compound & symmetry & functional & hole-band spin splitting [meV] & VB spin-splitting coefficient α [eV Å] & SOC-induced conduction-band spin splitting [meV] & CB spin-splitting coefficient α [eV Å] \\
\hline
RbYTe₂ & P6₃/mmc & r²SCAN + spin-orbit coupling & 0.00 & 0.00 & 0.00 & 0.00 \\
Cd₃Ga₂Cl₈ & C2/m & r²SCAN + spin-orbit coupling & 0.00 & 0.00 & 0.00 & 0.00 \\
HfIrZnAl & F-43m & r²SCAN + spin-orbit coupling & 11 & 0.22 & 6 & 0.15 \\
BaLa2O4 & Cmcm & r²SCAN + spin-orbit coupling & 0.00 & 0.00 & 0.00 & 0.00 \\